Calculated properties

Compound, Symmetry, Theory, Remark, Result
tetragonal Sc3TaRu4 (102) surface, I4/mmm, r2SCAN, -, work function 3.52 eV
orthorhombic CsNdCuTe3, Cmcm, HSE06, 4f levels left out, calculated energy band gap 0.00 eV
monoclinic Zr3TiGe4O12 (100) surface, Pm, r2SCAN, may be polar, surface energy σ 1.25 J/m^2
La3AgN, Pnma, r2SCAN, -, ρ_calc 6.84 g/cm3; energy relative to competing phases -23 meV per atom; atomisation energy per atom 4.65 eV atom⁻¹; electronic density of states at the Fermi level N(E_F) 0.63 per eV per atom
tetragonal CeAl4, I4/mmm, r2SCAN, the magnetic order is undecided, net spin moment 0.20 μB/atom
monoclinic Cu2MgIn2S5, Cm, "derived from HSE06, and from the study of doping limits (r2SCAN, against HSE06's band edges)", -, width of the Fermi-level window between the doping limits 0.98 eV
trigonal Nb3TeBr3Cl4 (0001) surface, P3m1, r2SCAN+rVV10, -, surface energy σ 0.11 J/m^2
monoclinic ZrSeS2, P21/m, HSE06, -, calculated energy band gap 1.18 eV